First-principles data

## Dy2Mo3Si4(100) slab in P2_1/c, top layer Si, then Dy
r2SCAN meta-GGA results
mean of the two principal surface stresses (tension positive): 2.4 N/m

## GdTa3O9(10-2) slab in P2_1/m, top layer 2 O, then 2 O and O, from the bulk band edges
r2SCAN meta-GGA results
valence band maximum below the vacuum level: 7.9 eV

## YSc2Zn(011) slab in Immm, top layer Y, then Sc
r2SCAN meta-GGA results
work function: 3.2 eV

## Y3CuSnS7 in P63, (11-20) surface, ending in half a plane of Cu2Sn2S2 over YS2
r2SCAN meta-GGA results
outward relaxation of surface Cu atoms relative to the slab center: -0.77 Å
outward relaxation of surface Sn atoms relative to the slab center: -0.63 Å
outward relaxation of surface S atoms relative to the slab center: 0.17 Å